We ran transition-state theory on r2SCAN+rVV10 on the reaction Si-N + H2S → Si-SH + H-N of one molecule with one Si-N bond in glassy Si₂N₂O (at one 1.72 Å bond picked for a low transition state, with the attacked Si bonded to 1 O and 3 N, and the leaving N to 3 Si at angles of 87° and 122° to the bond) (remark: not checked against measurements; a learned potential made the glass; rough, as the saddle's unstable mode wasn't resolved; the attacked bond doesn't fully break; no tunnelling or back reaction) and found that its lg A at 25 °C (prefactor A in s⁻¹, incl. ZPVE contribution) is 12.5, its log₁₀ k (k in s⁻¹, from the reactant complex, 400 °C) is 6.0, its log₁₀ of the pseudo-first-order rate constant per bond in s⁻¹, in equilibrium with gas at 1 bar and 400 °C is -5.5, its lg A at 400 °C (prefactor A in s⁻¹, incl. ZPVE contribution) is 12.5, its log₁₀ k (k in s⁻¹, from the reactant complex, 900 °C) is 8.7 and its log₁₀ of the pseudo-first-order rate constant per bond in s⁻¹, in equilibrium with gas at 1 bar and 900 °C is -1.3.

We ran transition-state theory on r2SCAN+rVV10 on the reaction La-O + H2 → La-H + H-O of one molecule with one La-O bond in glassy La₂Si₂O₇ (at one 2.36 Å bond picked for a low transition state and for a low product, with the attacked La bonded to 7 O, and the leaving O to 3 La at angles of 109° and 110° to the bond) (remark: not checked against measurements; a learned potential made the glass; includes the molecule's move from another atom, where it may react more easily; the attacked bond doesn't fully break; no tunnelling or back reaction) and found that its lg A at 25 °C (prefactor A in s⁻¹, incl. ZPVE contribution) is 14.1, its lg A at 400 °C (prefactor A in s⁻¹, incl. ZPVE contribution) is 13.4 and its lg A at 900 °C (prefactor A in s⁻¹, incl. ZPVE contribution) is 13.1.

We ran transition-state theory on r2SCAN+rVV10 on the reaction Si-O + HBr → Si-Br + H-O of one molecule with one Si-O bond in amorphous SiO₂ with one OH group per six Si atoms (Si₃₆O₇₅H₆ model) (at one 1.61 Å bond picked as typical, with the attacked Si bonded to 4 O, and the leaving O to 2 Si at an angle of 170° to the bond) (remark: not checked against measurements; the glass is a bond-switching model; rough, as the saddle's unstable mode wasn't resolved; the attacked bond doesn't fully break; a higher saddle may lie on the way; no tunnelling or back reaction) and found that its lg A at 25 °C (prefactor A in s⁻¹, incl. ZPVE contribution) is 10.4, its log₁₀ k (k in s⁻¹, from the reactant complex, 400 °C) is -4.2, its log₁₀ of the pseudo-first-order rate constant per bond in s⁻¹, in equilibrium with gas at 1 bar and 400 °C is -9.9, its lg A at 400 °C (prefactor A in s⁻¹, incl. ZPVE contribution) is 11.1, its log₁₀ k (k in s⁻¹, from the reactant complex, 900 °C) is 2.5 and its log₁₀ of the pseudo-first-order rate constant per bond in s⁻¹, in equilibrium with gas at 1 bar and 900 °C is -3.5.

When the reaction Si-CH3 + CH3OH → Si-OCH3 + CH4 of one molecule with one Si-CH3 bond in OSG network (SiCOH) of composition Si₃₀C₁₀O₅₅H₃₀ with a third as many CH3 groups as silicon atoms (at one 1.84 Å bond picked as typical, with the attacked Si bonded to 3 O and 1 C, and the leaving C to 3 H and 1 Si at angles of 109°, 111° and 112° to the bond) is calculated with transition-state theory on r2SCAN+rVV10 (remark: not checked against measurements; the glass is a bond-switching model; no tunnelling or back reaction), the lg A at 900 °C (prefactor A in s⁻¹, incl. ZPVE contribution) is 13.1.

We ran transition-state theory on r2SCAN+rVV10 on the reaction Ca-O + H2 → Ca-H + H-O of one molecule with one Ca-O bond in glassy CaMgSi₂O₆ (at one 2.47 Å bond picked as typical, with the attacked Ca bonded to 5 O, and the leaving O to 1 Si, 2 Mg and 1 Ca at angles of 92°, 97° and 117° to the bond) (remark: not checked against measurements; a learned potential made the glass; other bonds change too; rough, as the saddle's unstable mode wasn't resolved; no tunnelling or back reaction) and found that its lg A at 25 °C (prefactor A in s⁻¹, incl. ZPVE contribution) is 11.5, its lg A at 400 °C (prefactor A in s⁻¹, incl. ZPVE contribution) is 11.8 and its lg A at 900 °C (prefactor A in s⁻¹, incl. ZPVE contribution) is 11.8.

When the reaction In-O + NH3 → In-NH2 + H-O of one molecule with one In-O bond in glassy InGaZnO₄ (at one 2.12 Å bond picked for a low transition state, with the attacked In bonded to 6 O, and the leaving O to 1 Zn and 2 In at angles of 116° and 138° to the bond) is calculated with transition-state theory on r2SCAN+rVV10 (remark: not checked against measurements; a learned potential made the glass; other bonds change too; includes the molecule's move from another atom, where it may react more easily; no tunnelling or back reaction), the lg A at 25 °C (prefactor A in s⁻¹, incl. ZPVE contribution) is 14.6, the lg A at 400 °C (prefactor A in s⁻¹, incl. ZPVE contribution) is 13.7 and the lg A at 900 °C (prefactor A in s⁻¹, incl. ZPVE contribution) is 13.5.

When the reaction Si-CH3 + H2S → Si-SH + CH4 of one molecule with one Si-CH3 bond in low-k organosilicate glass (SiCOH) with a 1:1 CH3:Si ratio (Si₂₂C₂₂O₃₃H₆₆ supercell) (at one 1.84 Å bond picked as typical, with the attacked Si bonded to O at 1.63, O at 1.63, O at 1.63 and C at 1.84 Å, and the leaving C to 3 H and 1 Si at angles of 111°, 111° and 111° to the bond) is calculated with transition-state theory on r2SCAN+rVV10 (remark: not checked against measurements; the glass is a bond-switching model; no tunnelling or back reaction), the lg A at 25 °C (prefactor A in s⁻¹, incl. ZPVE contribution) is 12.1, the log₁₀ k (k in s⁻¹, from the reactant complex, 400 °C) is -6.4, the log₁₀ of the pseudo-first-order rate constant per bond in s⁻¹, in equilibrium with gas at 1 bar and 400 °C is -13.2, the lg A at 400 °C (prefactor A in s⁻¹, incl. ZPVE contribution) is 11.7, the log₁₀ k (k in s⁻¹, from the reactant complex, 900 °C) is 1.2 and the log₁₀ of the pseudo-first-order rate constant per bond in s⁻¹, in equilibrium with gas at 1 bar and 900 °C is -5.3.

We ran transition-state theory on r2SCAN+rVV10 on the reaction Si-H + NH3 → Si-NH2 + H2 of one molecule with one Si-H bond in amorphous Si₅₂N₅₆H₁₆ (a model of Si-rich SiN:H at 13 at.% H concentration) (at one 1.48 Å bond picked as typical, with the attacked Si bonded to H at 1.48, N at 1.75, N at 1.77 and Si at 2.41 Å, and the leaving H to 1 Si) (remark: not checked against measurements; the glass is a bond-switching model; other bonds change too; includes the molecule's move from another atom, where it may react more easily; no tunnelling or back reaction) and found that its lg A at 25 °C (prefactor A in s⁻¹, incl. ZPVE contribution) is 16.2, its log₁₀ k (k in s⁻¹, from the reactant complex, 400 °C) is -0.8, its lg A at 400 °C (prefactor A in s⁻¹, incl. ZPVE contribution) is 14.7, its log₁₀ k (k in s⁻¹, from the reactant complex, 900 °C) is 5.4 and its lg A at 900 °C (prefactor A in s⁻¹, incl. ZPVE contribution) is 14.3.